First-principles data

Task: estimate the optB88-vdW//rev-vdW-DF2 result for the decomposition of surface-bound MoO2Br2 to surface-bound MoO2Br and Br on Mo(110) with 3.6 coadsorbed C2H5 per nm² (surface cell area 1.12 nm²) (remark: the same calculation in rev-vdW-DF2 missed its lab check on clean surfaces' barriers; the layer rearranges into a higher form than its reference, and a lower one may exist; the barrier may be too high, as the path starts above the reactants' lowest state; the saddle has no imaginary mode on a rigid slab).
Answer: activation barrier from the adsorbed reactant 0.80 eV

Task: estimate the rev-vdW-DF2 result for the reaction Ru(dmbd)* → Ru(CH3C(CH)C(CH2)CH3)* + H* on Ru(10-11) (dmbd: 2,3-dimethylbutadiene) (remark: this method missed its lab check).
Answer: activation barrier from the adsorbed reactant 0.47 eV

Q: What does r²SCAN+rVV10//rev-vdW-DF2 give for on Rh(211), the step Rh(cyclo-CCHCHCHCH)(a) → Rh(a) + cyclo-CCHCHCHCH(a) (remark: the same calculation in rev-vdW-DF2 missed its lab check; the slab's lower magnetic state isn't used)?
A: The activation barrier from the adsorbed reactant is 0.97 eV.

Task: estimate the RPBE//rev-vdW-DF2 result for *ZnCl2 → *ZnCl + *Cl over Ir(111) (remark: the top lies below the separated reactants or products).
Answer: activation barrier from the adsorbed reactant -0.13 eV and energy of the transition state relative to the gas-phase reactant -0.70 eV